Simulation summary

monoclinic ZrO₂ (P2₁/c, No. 14), Tc atom occupying a Zr lattice site, charge +1, spin 1, about C1 symmetry, nucleus: Tc with 7 O at 1.92 to 2.17 Å, part of the defect and with the most spin; r²SCAN on HSE06 geometries (remark: transition-metal guests' couplings missed their lab check; the orbital term is left out, and may be large); isotropic ⁹⁹Tc hyperfine coupling a: -310 MHz; technetium-99 anisotropic hyperfine coupling b (A∥ = a + 2b): 34.8 MHz